We ran r²SCAN+rVV10 on monoclinic Bi2ScSe4Cl (C2/m) and found that its B0 is 35 GPa.

We ran r²SCAN+U on triclinic AgNi2TeO6 (P1) and found that its B0 is 154 GPa.

When Rb2AgTbCl6 (Fm-3m) is calculated with r²SCAN+rVV10, the B0 is 32 GPa.

We ran DFT-r2SCAN on monoclinic LaAgSe2 (P2_1/c) and found that its B0 is 58 GPa.

We ran DFT-PBEsol on monoclinic IrAl2Si2 (C2/m) and found that its B0 is 146 GPa.

When orthorhombic HfRhP (Pnma) is calculated with DFT-r2SCAN, the B0 is 219 GPa.

When orthorhombic NiGe is calculated with DFT-PBEsol, the B0 is 156 GPa.

When monoclinic Ba3Ge2Sb4 (P2_1/c) is calculated with r²SCAN+rVV10, the B0 is 35 GPa.

We ran DFT-r2SCAN on cubic Pd3Se4 (Fd-3m) and found that its B0 is 96 GPa.

We ran DFT-r2SCAN on tetragonal BaNb4O6 (P4/mmm) and found that its B0 is 203 GPa.

When monoclinic Cu2ZnSnTeSe3 (Cm) is calculated with DFT-r2SCAN, the B0 is 60 GPa.

We ran r²SCAN+rVV10 on pavonite (AgBi3S5) and found that its B0 is 50 GPa.

We ran DFT-r2SCAN on orthorhombic Cu2CdSiTeS3 (Pmn2_1) and found that its B0 is 72 GPa.

When rhombohedral PtS2 (R-3m) is calculated with r²SCAN+D4, the B0 is 46 GPa.

We ran DFT-r2SCAN on orthorhombic KLi2As (Pmmn) and found that its B0 is 22 GPa.

We ran DFT-r2SCAN on tetragonal Sm2Pd2In (P4/mbm) and found that its B0 is 88 GPa.